Computed values

Li2MgS4Sn [I-4] by HSE06 -> magnetic moment 0.00 μB/atom
Al2Se2Te [R-3m] by r²SCAN+rVV10 -> magnetic moment 0.00 μB/atom
Pt15Sc16WO56 [R-3m] by r2SCAN -> magnetic moment 0.00 μB/atom
LiCaSnN [I4mm] by r²SCAN+rVV10 -> magnetic moment 0.00 μB/atom
In5P3S3 [Pmm2] by r²SCAN+rVV10 -> magnetic moment 0.00 μB/atom
AgAsIn2Te2 [I-4m2] by HSE06 -> magnetic moment 0.00 μB/atom
Ba15VGe16Si16 [P1] by r2SCAN (remark: the magnetic order is undecided) -> magnetic moment 0.06 μB/atom
Ba2BiO6Sb [R-3] by r2SCAN -> magnetic moment 0.00 μB/atom
Al2SbP [I-42d] by HSE06+D3 -> magnetic moment 0.00 μB/atom
Co2Fe8Si [R-3m] by r2SCAN -> magnetic moment 2.13 μB/atom
Pd3Zr7 [P4/mmm] by r2SCAN -> magnetic moment 0.00 μB/atom
Br8Hg3Rb2 [C2/m] by r²SCAN+rVV10 -> magnetic moment 0.00 μB/atom
Mg3NiO4 [Pm-3m] by r²SCAN+U+rVV10 -> magnetic moment 0.00 μB/atom
In4O9Sb2 [Pbam] by r2SCAN -> magnetic moment 0.00 μB/atom
InMo3Te3 [P63/m] by r2SCAN -> magnetic moment 0.00 μB/atom
O7Pa2Pb2 [Cmmm] by r2SCAN -> magnetic moment 0.00 μB/atom
Pb2PrSbO6 [R-3] by HSE06 (remark: 4f moments left out) -> magnetic moment 0.00 μB/atom
Tl2Ti4SbO4(PO4)5 [C2] by HSE06 -> magnetic moment 0.00 μB/atom
MnO4SiZn [R-3] by r²SCAN+U -> magnetic moment 0.00 μB/atom
B2Ir2La [Fddd] by r²SCAN+rVV10 -> magnetic moment 0.00 μB/atom
AlN3Ti2V2 [P63/mmc] by r2SCAN -> magnetic moment 0.00 μB/atom
La2PtCu [Pmc21] by r2SCAN -> magnetic moment 0.00 μB/atom
Ba16Al31BO64 [P1] by r2SCAN -> magnetic moment 0.00 μB/atom
Ba3NaNbO6 [R-3c] by r2SCAN -> magnetic moment 0.00 μB/atom